Computed values

Compound, Theory, N(E) within ~0.2 eV of E_F [states/eV per atom], Fermi velocity averaged over the Fermi surface [10⁵ m/s], Spin polarization ratio near the Fermi energy [%], Highest spin magnetic moment among all atomic sites [Bohr magnetons], lab value
D03 Fe₃Al, GGA-PBE, 1.035, 2.627, -51.88, 2.437, "ordered moment = 1.46 μB (D03, for Fe, Fe1 site)"